DFT results

At the HSE06 level, Hg8Cd7PdO16 (C2/m) (no spin) shows a formation energy of -0.64 eV per atom. According to r2SCAN, Cu2B2Se3S (C2) has an electronic permittivity by r2SCAN of 8.61. According to r2SCAN+rVV10, Ga2SiS (I-42d) has a formation energy of -0.33 eV per atom. According to the study of adsorption in HSE06 (starting from r2SCAN's structures), HfGeO4(001) (I4_1/a) (slab: large) has an adsorption energy of H2O by HSE06 of -0.84 eV, an adsorption energy of NH3 by HSE06 of -0.93 eV and an adsorption energy of H2O less that of NH3 by HSE06 of 0.09 eV. According to r2SCAN+D4, Cu2MoBr6 (R-3) has a formation energy of -0.53 eV per atom. According to r2SCAN, Nb6IrGa (Pm-3) has a net magnetic moment of 0.00 μB per atom. According to r2SCAN+rVV10, Sm3ThAs4 (Cmmm) has a formation energy of -1.80 eV per atom. According to r2SCAN+rVV10, YAu3(NO2)4(NO3)16(10-1) (P-1) has a surface energy of 0.25 J/m². According to r2SCAN, GaAl3N4 (Cm) has a density of 4.03 g/cm³, an energy above competing phases of 5 meV/atom and a cohesive energy of 5.48 eV/atom. At the r2SCAN level, Ta3SiC(130) (Cmcm) shows an adsorption energy of whole NH3 in r2SCAN of -1.16 eV. According to r2SCAN+rVV10, a neutral vacancy on the Cd sublattice in CdSiAsP (I2_12_12_1) (Cd-rich regime) has a formation energy of 2.69 eV. According to r2SCAN, VCr2Si (P4_2/mmc) has a density of 6.51 g/cm³, an energy above competing phases of 35 meV/atom, a cohesive energy of 4.39 eV/atom and a states at Fermi level of 0.60 per eV per atom.